DFT results

r²SCAN gives La9Cr2Ti4N18 (C2/m) (remark: the magnetic order is undecided) a net magnetic moment μ of 0.02 μ_B/atom.
r²SCAN gives orthorhombic BaPdSc2O6 (Cmcm) a volume per atom of 15.7 A^3/atom.
r²SCAN predicts that Zr2Mn3Ni (P63/mmc) has a net magnetic moment μ of 1.30 μ_B/atom.
r²SCAN+U gives monoclinic AgNi3Fe2O4(BO3)2 (P2/m) a density of 5.40 g/cm3 and an energy relative to competing phases of 47 meV atom⁻¹.
HSE06 gives triclinic K2Hg(TeO3)2 (P-1) a theoretical smallest direct gap of 4.21 eV and a theoretical band gap including spin-orbit coupling of 4.07 eV.
r²SCAN+U predicts that orthorhombic Sr3NiO3(O2) (Pmm2) has an E_form of -2.28 eV per atom.
DD-r²SCANH with spin-orbit coupling predicts that BaC2 (I4/mcm) has an excess of the smallest direct bandgap over the fundamental bandgap at the DD-r2SCANH level of 0.33 eV.
r²SCAN predicts that monoclinic AgZrO3 (P2_1) has an E_form of -2.28 eV per atom.
r²SCAN+U predicts that SrFeSi2O6 (Ama2) has a theoretical energy band gap of 3.49 eV.
r²SCAN+rVV10 predicts that triclinic VBSeS3 (P-1) has an E_form of -0.67 eV per atom.
r²SCAN gives monoclinic Sr2ZnSiS5 (P2_1/c) a volume per atom of 23.2 A^3/atom.
r²SCAN+rVV10 predicts that monoclinic Al2Sn2O5 (P2/c) has an E_form of -2.47 eV per atom.
r²SCAN+rVV10 gives tetragonal Pd6AuHg9Te2 (P-4m2) a net magnetic moment μ of 0.00 μ_B/atom.
r²SCAN+rVV10 predicts that orthorhombic NbPd3Te3 (Pnma) has an E_form of -0.43 eV per atom.
r²SCAN+U predicts that NiCoScF7 (P-1) has a volume per atom of 12.1 A^3/atom.
r²SCAN predicts that α-NbO2 (I41/a) (element: Li) has a mean binding energy of lithium atoms in the host's interstices of 0.83 eV, an average Li insertion potential vs. Li metal of 0.83 V, a volume increase of the Li-filled structure relative to the unfilled host of 2.7 %, an inserted Li per f.u. of 0.25 and a ΔE vs. competing phases (Li-filled host) of 97 meV atom⁻¹.